DFT results

Calculations on Lu on Hf's site next to Ta on Hf's site in monoclinic HfO2 [P21/c] (in its lowest form at each charge) with DD-r2SCAN (remark: not checked against measurements) yield a lowest principal value of the elastic dipole (positive if it expands the crystal) (charge 0) of -0.6 eV, a middle principal value of the elastic dipole (positive if it expands the crystal) (charge 0) of 1.5 eV and a highest principal value of the elastic dipole (positive if it expands the crystal) (charge 0) of 4.1 eV.
Calculations on C_O–La_Al in α-aluminium oxide (most favourable atomic arrangement for each defect charge) with hybrid DFT (HSE06) (remark: not checked against measurements) yield a lowest principal value of the elastic dipole (positive if it expands the crystal) (charge 0) of 28.2 eV, a middle principal value of the elastic dipole (positive if it expands the crystal) (charge 0) of 32.0 eV and a highest principal value of the elastic dipole (positive if it expands the crystal) (charge 0) of 47.7 eV.
Calculations on C_Si–C_i in 4H-silicon carbide (most favourable atomic arrangement for each defect charge) with DD-r2SCAN (remark: not checked against measurements) yield a lowest principal value of the elastic dipole (positive if it expands the crystal) (charge +1, Fermi level at the valence band top) of -9.6 eV, a middle principal value of the elastic dipole (positive if it expands the crystal) (charge +1, Fermi level at the valence band top) of -8.3 eV and a highest principal value of the elastic dipole (positive if it expands the crystal) (charge +1, Fermi level at the valence band top) of 20.8 eV.
Calculations on Si on Ga's site next to interstitial N in wurtzite GaN [P63mc] (in its lowest form at each charge) with DD-r2SCAN (remark: the pair may not be bound; not checked against measurements) yield a lowest principal value of the elastic dipole (positive if it expands the crystal) (charge +2, Fermi level at the valence band top) of 7.7 eV, a middle principal value of the elastic dipole (positive if it expands the crystal) (charge +2, Fermi level at the valence band top) of 9.6 eV and a highest principal value of the elastic dipole (positive if it expands the crystal) (charge +2, Fermi level at the valence band top) of 17.5 eV.